Simulation summary

formula & space group & case & experiment & functional & result \\
\hline
GeAs & P-1, no. 2 & $\mathrm{In_{Ge}}$ & - & the study of a defect (r²SCAN, against HSE06's band edges) & defect formation energy (DFE) with E$_{F}$ at the center of the band gap, under defect-favoring growth conditions 0.78 eV \\
Rb$_{2}$ZnSiH$_{6}$ & P6$_{3}$mc, no. 186 & - & - & DFT-HSE06 & calculated E$_{g}$ 4.2 eV \\
magnesium iridium sulfide MgIr$_{2}$S$_{4}$ & Fd-3m, no. 227 & - & - & DFT-HSE06 & calculated E$_{g}$ 2.3 eV \\
Na$_{3}$(OH)Te & R3m, no. 160 & - & - & r²SCAN+rVV10 & heat of formation -1.3 eV per atom \\
thallium tungsten oxide Tl$_{2}$WO$_{6}$ & P321, no. 150 & - & - & DFT-HSE06 & calculated direct band gap 2.51 eV; D$_{calc}$ 9.65 g/cm^3; formation energy with respect to competing phases 43 meV atom⁻¹ \\
Mg15PdHf16N32 & I-4m2 & - & - & DFT-r2SCAN & calculated band gap with SOC 0.79 eV \\
CsBI$_{4}$ & F-43m, no. 216 & - & - & r²SCAN+rVV10 & total magnetic moment per atom 0.0 μ_B/atom \\
lead titanium iridium oxide Pb$_{4}$TiIr$_{3}$O$_{14}$ & R-3m, no. 166 & - & - & DFT-r2SCAN & G 90 GPa; Young's modulus of elasticity 230 GPa \\
lithium chromium oxide Li$_{2}$CrO$_{4}$ & Fd-3m, no. 227 & - & - & DFT-r2SCAN & G 43 GPa; Young's modulus of elasticity 110 GPa \\
vanadium osmium boride V$_{15}$OsB$_{16}$ & P-4m2, no. 115 & - & - & DFT-r2SCAN & K$_{0}$ 295 GPa \\
BaIn2Te4 & I422 & - & - & DFT-r2SCAN & total magnetic moment per atom 0.0 μ_B/atom \\
KCuGeS$_{3}$ & P222$_{1}$, no. 17 & - & - & DFT-r2SCAN & heat of formation -0.7 eV per atom \\
KSiTe$_{2}$ & Fmm2, no. 42 & - & - & DFT-r2SCAN & K$_{0}$ 11 GPa \\
InTa$_{6}$C$_{3}$Se$_{6}$ & P31m, no. 157 & - & - & DFT-r2SCAN & average volume per atom 20 Å3/atom \\
TeO2 & P21/c & - & TeO2 (α, P41212): optical gap 3.75 eV & DFT-HSE06 & calculated E$_{g}$ 3.6 eV \\
CsMg6(BF4)F12 & C2/m & - & - & DFT-HSE06 & calculated direct band gap 8.51 eV \\